We ran harmonic transition-state theory on r²SCAN+rVV10//rev-vdW-DF2 on the reaction HCOOH* → HCO* + OH* on Ru(10-15) precovered with 0.6 cymene per nm² (1.69 nm² cell, cymene: p-cymene) (remark: the same calculation in rev-vdW-DF2 missed its lab check on clean surfaces' barriers; an adsorbed state may be short-lived; the search may have missed a lower arrangement of the layer) and found that its base-10 logarithm of the forward reaction rate constant in s⁻¹ at 200 °C is 7.4, its base-10 logarithm of the forward reaction rate constant in s⁻¹ at 300 °C is 8.5 and its base-10 logarithm of the forward reaction rate constant in s⁻¹ at 400 °C is 9.2.

We ran harmonic transition-state theory on RPBE//rev-vdW-DF2 on the reaction Rh(C2H4)2(Cp)* → Rh(C2H4)2* + (Cp)* on Rh(111) (remark: the path may rise further; only an estimate, as no saddle converged; the reactant is unbound in this method, so this means little) and found that its base-10 logarithm of the forward reaction rate constant in s⁻¹ at 200 °C is 8.8, its base-10 logarithm of the forward reaction rate constant in s⁻¹ at 300 °C is 9.6 and its base-10 logarithm of the forward reaction rate constant in s⁻¹ at 400 °C is 10.2.

We ran harmonic transition-state theory on RPBE//rev-vdW-DF2 on the reaction Ti(N(CH3)2)2Cl2* + SiCl3* → Ti(N(CH3)2)2Cl* + SiCl4* on Si-terminated C54-TiSi2(111) (remark: further bonds break past the saddle) and found that its log10 of the forward rate constant in s⁻¹ at 200 °C, per site at unit coverages is -4.3, its log10 of the forward rate constant in s⁻¹ at 300 °C, per site at unit coverages is -1.1, its log10 of the forward rate constant in s⁻¹ at 400 °C, per site at unit coverages is 1.1 and its log₁₀(k_−1/s⁻¹), reverse step, per site with θ = 1 for each reacting adsorbate, T = 300 °C is 2.5.

We ran harmonic transition-state theory on optB88-vdW//rev-vdW-DF2 on N2* → 2 N* on CN-precovered Mo(110) (5.3 CN/nm²) (1.12 nm² cell) (remark: the same calculation in rev-vdW-DF2 missed its lab check on clean surfaces' barriers; the layer rearranges into a higher form than its reference, and a lower one may exist) and found that its base-10 logarithm of the forward reaction rate constant in s⁻¹ at 200 °C is 5.4, its base-10 logarithm of the forward reaction rate constant in s⁻¹ at 300 °C is 6.7, its base-10 logarithm of the forward reaction rate constant in s⁻¹ at 400 °C is 7.6 and its log₁₀(k_−1/s⁻¹), reverse step, per site with θ = 1 for each reacting adsorbate, T = 300 °C is -11.2.

When the reaction IrO(cod)* → Ir(cod)* + O* on Ir(111) (cod: 1,5-cyclooctadiene) is calculated with harmonic transition-state theory on r²SCAN+rVV10//rev-vdW-DF2 (remark: the same calculation in rev-vdW-DF2 missed its lab check on barriers), the base-10 logarithm of the forward reaction rate constant in s⁻¹ at 200 °C is 12.2, the base-10 logarithm of the forward reaction rate constant in s⁻¹ at 300 °C is 12.4, the base-10 logarithm of the forward reaction rate constant in s⁻¹ at 400 °C is 12.5 and the log₁₀(k_−1/s⁻¹), reverse step, per site with θ = 1 for each reacting adsorbate, T = 300 °C is 9.5.

We ran harmonic transition-state theory on optB88-vdW//rev-vdW-DF2 on the elementary step CHCC* + * → CH* + C2* on Al-terminated RuAl(100) (remark: the same calculation in rev-vdW-DF2 missed its lab check on barriers) and found that its base-10 logarithm of the forward reaction rate constant in s⁻¹ at 200 °C is -8.0, its base-10 logarithm of the forward reaction rate constant in s⁻¹ at 300 °C is -4.3, its base-10 logarithm of the forward reaction rate constant in s⁻¹ at 400 °C is -1.7 and its log₁₀(k_−1/s⁻¹), reverse step, per site with θ = 1 for each reacting adsorbate, T = 300 °C is 3.1.

We ran harmonic transition-state theory on rev-vdW-DF2 on the reaction Ti(CH3)Cl3* + H* → TiCl3* + CH4* on Al-terminated γ-TiAl(110) (remark: this method missed its lab check on barriers; a much lower path may exist) and found that its log10 of the forward rate constant in s⁻¹ at 200 °C, per site at unit coverages is -2.0, its log10 of the forward rate constant in s⁻¹ at 300 °C, per site at unit coverages is 0.7, its log10 of the forward rate constant in s⁻¹ at 400 °C, per site at unit coverages is 2.6 and its log₁₀(k_−1/s⁻¹), reverse step, per site with θ = 1 for each reacting adsorbate, T = 300 °C is 0.3.

When Si2Cl6* → SiCl2SiCl3* + Cl* on O-precovered, Si-terminated tetragonal MoSi2(112) (9.7 O/nm²) (1.24 nm² cell) is calculated with harmonic transition-state theory on optB88-vdW//rev-vdW-DF2 (remark: the same calculation in rev-vdW-DF2 missed its lab check on clean surfaces' barriers; the surface itself rearranges; the layer rearranges into a lower form than its reference; the layer has a lower arrangement that the search missed; counts from the reactant's rearranged layer; the search may have missed a lower arrangement of the layer; may include a further rebuilding of the surface; the barrier may be too low, as DFT didn't follow the whole path), the base-10 logarithm of the forward reaction rate constant in s⁻¹ at 200 °C is 2.7, the base-10 logarithm of the forward reaction rate constant in s⁻¹ at 300 °C is 4.5, the base-10 logarithm of the forward reaction rate constant in s⁻¹ at 400 °C is 5.8 and the log₁₀(k_−1/s⁻¹), reverse step, per site with θ = 1 for each reacting adsorbate, T = 300 °C is -6.3.

We ran harmonic transition-state theory on optB88-vdW//rev-vdW-DF2 on the reaction Mo(NH2)I* → Mo(NH2)* + I* on Mo/N-terminated β-Mo2N(001) (remark: the same calculation in rev-vdW-DF2 missed its lab check on barriers; the program warned about an electronic state) and found that its base-10 logarithm of the forward reaction rate constant in s⁻¹ at 200 °C is 9.2, its base-10 logarithm of the forward reaction rate constant in s⁻¹ at 300 °C is 9.8 and its base-10 logarithm of the forward reaction rate constant in s⁻¹ at 400 °C is 10.2.

We ran harmonic transition-state theory on optB88-vdW//rev-vdW-DF2 on the reaction CH2C* → CH2* + C* on N-terminated ε-TaN(10-11) (remark: the same calculation in rev-vdW-DF2 missed its lab check on barriers) and found that its base-10 logarithm of the forward reaction rate constant in s⁻¹ at 200 °C is -7.1, its base-10 logarithm of the forward reaction rate constant in s⁻¹ at 300 °C is -3.6, its base-10 logarithm of the forward reaction rate constant in s⁻¹ at 400 °C is -1.1 and its log₁₀(k_−1/s⁻¹), reverse step, per site with θ = 1 for each reacting adsorbate, T = 300 °C is -1.1.